Simulation summary

crystal, symmetry, method, result
Cs2RbAg3Sb2, R-3m, r²SCAN+rVV10, mean atoms-in-molecules (AIM) charge on Cs 0.69 e; mean atoms-in-molecules (AIM) charge on Rb 0.79 e; mean atoms-in-molecules (AIM) charge on Ag -0.22 e; mean atoms-in-molecules (AIM) charge on Sb -0.75 e
SrCaMgSbAs, "Cmc2₁, #36", r²SCAN+rVV10, mean atoms-in-molecules (AIM) charge on Sr 1.44 e; mean atoms-in-molecules (AIM) charge on Ca 1.40 e; mean atoms-in-molecules (AIM) charge on Mg 1.54 e; mean atoms-in-molecules (AIM) charge on Sb -2.17 e; mean atoms-in-molecules (AIM) charge on As -2.20 e
AgPSe₄, "P-1, #2", r²SCAN+rVV10, mean atoms-in-molecules (AIM) charge on Ag 0.42 e; mean atoms-in-molecules (AIM) charge on P 0.54 e; mean atoms-in-molecules (AIM) charge on Se -0.24 e
Sr₂Ga₃Si, "Fmmm, #69", r2SCAN, mean atoms-in-molecules (AIM) charge on Sr 1.37 e; mean atoms-in-molecules (AIM) charge on Ga -0.60 e; mean atoms-in-molecules (AIM) charge on Si -0.95 e
HfMnRuPt, "F-43m, #216", r2SCAN, mean atoms-in-molecules (AIM) charge on Hf 1.77 e; mean atoms-in-molecules (AIM) charge on Mn 0.79 e; mean atoms-in-molecules (AIM) charge on Ru -0.93 e; mean atoms-in-molecules (AIM) charge on Pt -1.63 e
Pt₂BrCl, "R3m, #160", r²SCAN+rVV10, mean atoms-in-molecules (AIM) charge on Pt 0.29 e; mean atoms-in-molecules (AIM) charge on Br -0.20 e; mean atoms-in-molecules (AIM) charge on Cl -0.39 e
RbNaNpCl₆, "P-31c, #163", r²SCAN+U, mean atoms-in-molecules (AIM) charge on Rb 0.90 e; mean atoms-in-molecules (AIM) charge on Na 0.89 e; mean atoms-in-molecules (AIM) charge on Np 2.37 e; mean atoms-in-molecules (AIM) charge on Cl -0.69 e
Mg₂Au₈Ga, "Immm, #71", r2SCAN, mean atoms-in-molecules (AIM) charge on Mg 1.65 e; mean atoms-in-molecules (AIM) charge on Au -0.51 e; mean atoms-in-molecules (AIM) charge on Ga 0.81 e
Ni₃V₂O₈ (nickel orthovanadate), "Cmce, #64", r²SCAN+U, mean atoms-in-molecules (AIM) charge on Ni 1.40 e; mean atoms-in-molecules (AIM) charge on V 2.28 e; mean atoms-in-molecules (AIM) charge on O -1.10 e
Eu₃Pd₄P₄, "Pmmm, #47", r2SCAN, mean atoms-in-molecules (AIM) charge on Eu 1.44 e; mean atoms-in-molecules (AIM) charge on Pd -0.40 e; mean atoms-in-molecules (AIM) charge on P -0.69 e
Na₄EuGe₂S₆, "C2, #5", r2SCAN, mean atoms-in-molecules (AIM) charge on Na 0.87 e; mean atoms-in-molecules (AIM) charge on Eu 1.53 e; mean atoms-in-molecules (AIM) charge on Ge 1.07 e; mean atoms-in-molecules (AIM) charge on S -1.19 e
Ca₄BiSbS, "Cmcm, #63", r²SCAN+rVV10, mean atoms-in-molecules (AIM) charge on Ca 1.43 e; mean atoms-in-molecules (AIM) charge on Bi -2.04 e; mean atoms-in-molecules (AIM) charge on Sb -2.09 e; mean atoms-in-molecules (AIM) charge on S -1.58 e